Computed values

Compound; Symmetry; Case; Theory; Remark; Result; measured
BaSr2Mg3O6; C2, #5; sheared by +1.5% between the [100] and [010] axes; r²SCAN; -; mean electron mass 0.42 m_e; -
Nb3Au2; I4/mmm, #139; -; OFR2; -; calculated band gap 0.0 eV; -
V4NO; I4_1md, #109; -; vdW-DF2; -; density of states within about 0.4 eV of the Fermi level 0.959 states/eV per atom; -
Mo2As3; C2/m, #12; -2% uniaxial deformation along [001]; PBEsol; -; volume 17 Å³/atom; -
Li2CdSiS2Se2; Fmm2; -; DD-RSH-CAM; -; median energy of the optical transitions 7.996 eV; -
PtFe15; Pm-3m, #221; -; PBEsol; -; "density 9.336 g/cm³; mean distance to the nearest neighbour 2.434 Å; lattice constant a 5.685 Å; mean distance from the Pt site to its 8 nearest neighbours 2.517 Å"; -
MnRhPd6; P4/mmm; -; PBEsol; doubtful; "density of states within about 0.4 eV of the Fermi level 1.350 states/eV per atom; largest spin moment on one atom 3.694 μB"; -
Au6InSb; Pmm2; -; MS0; doubtful: it includes the strain energy of another functional's geometry; energy of formation -0.1 eV/atom; -
HfO3; Cmcm; -0.5% biaxial strain in the (010) plane; HSE06+D3(BJ); -; calculated band gap 5.2 eV; -
FeCoSi; P3m1; +2% biaxial strain in the (11-20) plane; HSE06; -; "density of states within about 0.2 eV of the Fermi level 0.236 states/eV per atom; spin polarisation near the Fermi level 16.14 %; largest spin moment on one atom 3.041 μB"; -
IrCo2AgAl4; C2/m, #12; R-3m configuration; BEEF-vdW; -; density of states within about 0.4 eV of the Fermi level 0.546 states/eV per atom; -
Ir3Rh3Pt2Al8; Fmm2, #42; Fmm2 ordered phase, 57% dissimilar pairs; MS1; -; density of states within about 0.4 eV of the Fermi level 0.261 states/eV per atom; -
hexagonal EuCl3; -; -; PBEsol; -; "lattice constant a 7.368 Å; lattice constant c 4.111 Å; density 4.438 g/cm³; mean distance to the nearest neighbour 2.832 Å"; a = 7.37, c = 4.13 Å (hexagonal), density 4.471 g/cm³ (308 K)
AlB2-type MgB2; -; -; GW (G0W0@PBE); -; "density of states within about 0.2 eV of the Fermi level 0.222 states/eV per atom; mean Fermi velocity 8.709 10⁵ m/s"; -
ordered SnSe0.5Te0.5; Cm, #8; -; r2SCAN+rVV10; -; "hole mass (harmonic mean over directions) 0.162 m_e; median energy of the optical transitions 2.484 eV"; -
La2Au3Al4Ge; P-4m2, #115; -2% uniaxial deformation along [100]; HSE06; -; volume 21 Å³/atom; -